{"compound": "cubic antiperovskite Sr3SiO", "space_group": "Pm-3m", "method": "revTPSS", "ΔE_f [eV atom⁻¹]": -1.4}
{"compound": "Al6SbAs5", "space_group": "R3", "method": "r2SCAN", "ΔE_f [eV atom⁻¹]": -0.5}
{"compound": "Ti3TaSe8", "space_group": "P-3m1", "method": "HSE06", "remark": "doubtful: it includes the strain energy of another functional's geometry", "ΔE_f [eV atom⁻¹]": -1.2}
{"compound": "strontium orthovanadate", "space_group": "C2/m", "method": "PBEsol", "remark": "doubtful: it relaxed to a cell whose proportions differ from the given one's by over 8%", "ΔE_f [eV atom⁻¹]": -3.0}
{"compound": "MoSeTe", "space_group": "P-3m1", "method": "TM", "remark": "doubtful: it includes the strain energy of another functional's geometry", "ΔE_f [eV atom⁻¹]": -0.5}
{"compound": "SrPbGe2O6", "space_group": "Fm-3m", "method": "r2SCAN", "ΔE_f [eV atom⁻¹]": -2.0}
{"compound": "FePtNi2Si5", "space_group": "Imm2", "method": "PBEsol", "ΔE_f [eV atom⁻¹]": -0.4}
{"compound": "IrCo2Ni2", "space_group": "C2/m", "method": "vdW-DF2", "ΔE_f [eV atom⁻¹]": 0.0}
{"compound": "Sn3Se4Te2", "space_group": "P-6m2", "method": "HSE06+D3(BJ)", "remark": "doubtful: it includes the strain energy of another functional's geometry", "ΔE_f [eV atom⁻¹]": -0.1}
{"compound": "Co4SiGe", "space_group": "Pmn2_1", "method": "LDA", "remark": "doubtful: it includes the strain energy of another functional's geometry", "ΔE_f [eV atom⁻¹]": -0.4}
{"compound": "MnCo3Pd", "space_group": "Imm2", "method": "r2SCAN", "remark": "doubtful: it includes the strain energy of another functional's geometry", "ΔE_f [eV atom⁻¹]": 0.1}
{"compound": "KBaBi", "space_group": "F-43m", "method": "LAK", "ΔE_f [eV atom⁻¹]": -0.8}
{"compound": "Sc5RhPd4", "space_group": "P4/mmm", "method": "SevenNet-l3i5 (machine-learned potential)", "ΔE_f [eV atom⁻¹]": -0.9}
{"compound": "Ru2SiGe", "space_group": "P3m1", "method": "PBEsol", "ΔE_f [eV atom⁻¹]": -0.5}
{"compound": "Tl2O2ClBr", "space_group": "Pmm2", "method": "MACE-MPA-0+D3(BJ) (machine-learned potential)", "ΔE_f [eV atom⁻¹]": -0.9}
{"compound": "Mg3Hg3Se5Te", "space_group": "C2/m", "method": "HSE06", "remark": "doubtful: it includes the strain energy of another functional's geometry", "ΔE_f [eV atom⁻¹]": -0.7}
{"compound": "Hf2TaFe4Ge4", "space_group": "Immm", "method": "PBEsol", "ΔE_f [eV atom⁻¹]": -0.4}
{"compound": "Cs2TiF2Br2Cl2", "space_group": "Fmmm", "method": "HSE06", "ΔE_f [eV atom⁻¹]": -2.4}
{"compound": "Mg5CuIn", "space_group": "P4/mmm", "method": "HSE06", "ΔE_f [eV atom⁻¹]": -0.1}
{"compound": "In6GaAs2Sb5", "space_group": "R3m", "method": "MACE-MPA-0 (machine-learned potential)", "ΔE_f [eV atom⁻¹]": -0.1}
{"compound": "SrCu2BiF8", "space_group": "P-1", "method": "r2SCAN", "ΔE_f [eV atom⁻¹]": -2.6}
{"compound": "titanium(II) telluride", "space_group": "P-6m2", "method": "SCAN", "ΔE_f [eV atom⁻¹]": -0.7}
{"compound": "CrCoCuSn", "space_group": "P4/nmm", "method": "PBEsol", "ΔE_f [eV atom⁻¹]": 0.1}
{"compound": "PbHg2MgTe4", "space_group": "R3m", "method": "LAK", "remark": "doubtful: it includes the strain energy of another functional's geometry", "ΔE_f [eV atom⁻¹]": -0.3}